Task: estimate the hybrid DFT (HSE06) result for C13H9MnNO5 (Imma).
Answer: calculated band gap 2.9 eV

Task: estimate the DFT (r2SCAN) result for CuRh2Ti (P4/mmm).
Answer: plasma frequency 4.01 eV, rms Fermi velocity 2.79 ×10⁵ m/s, resistivity times mean free path 9.97 ×10⁻¹⁶ Ω m², lowest plasma frequency 3.26 eV, highest plasma frequency 4.33 eV and resistivity times mean free path along best axis 8.39 ×10⁻¹⁶ Ω m²

Task: estimate the r2SCAN+rVV10 result for C20H12Cd3N2O12 (P-1).
Answer: formation energy -0.6 eV/atom

Task: estimate the r2SCAN+rVV10 shifted to the HSE06 gap result for AgK3S2 (R-3c).
Answer: onset of direct absorption at 1 per μm 4.00 eV, calculated onset above band gap 0.61 eV, onset of direct absorption at 10 per μm 4.39 eV, direct absorption at 589 nm 0.00 per μm and efficiency of an ideal solar cell 0.5 μm thick by direct absorption 0.2 %

Q: What does DFT (r2SCAN) give for Ir-193 Mossbauer data on Ir4La3Zn4 (Immm)?
A: The mean isomer shift against Ir metal is 1.52 mm/s.

Task: estimate the r2SCAN+rVV10 result for Nb3Te8V (P-6m2).
Answer: site moments (V) 1.39 μB

Task: estimate the r2SCAN+U+rVV10 result for Cs3KMn2Br9 (P-3m1).
Answer: states at the Fermi level per eV per atom of its element (Mn 3d) 0.31 and states at the Fermi level per eV per atom of its element (Br 4p) 0.21

Task: estimate the DFT (r2SCAN) result for Hf8Rh3Ag (P4/mmm).
Answer: unscreened plasma energy of free electrons 3.62 eV, least unscreened plasma energy over polarisations 2.14 eV, lowest plasmon 13.52 eV, sunlight absorbed by an opaque piece 43 %, daylight through a 10 nm film 20 % and width of hyperbolic range 0.00 eV

Task: estimate the r2SCAN+rVV10 result for BeCs2GeSe4 (Fddd).
Answer: mean Bader basin volume (Cs) 39.1 Å³, mean Bader basin volume (Be) 2.4 Å³, mean Bader basin volume (Ge) 14.9 Å³ and mean Bader basin volume (Se) 39.9 Å³

Task: estimate the DFT (r2SCAN) result for CoMnP2 (Pmn21).
Answer: resistivity times mean free path along worst axis 82.9 ×10⁻¹⁶ Ω m²

Task: estimate the DFT (r2SCAN) result for FeMoY (R-3m).
Answer: volume 18 Å³/atom

Q: What does DFT (r2SCAN) give for AsSc4Te3 (Cmmm) (remark: metallic, and in good metals electrons carry most of the heat)?
A: The electronic thermal conductivity by Wiedemann Franz at 300 K is 16 W/(m K), the bulk over shear modulus is 1.71, the longitudinal sound speed is 4.81 km/s, the transverse sound speed is 2.76 km/s, the mean sound speed is 3.06 km/s, the Debye temperature is 315 K and the minimum lattice thermal conductivity is 0.68 W/(m K).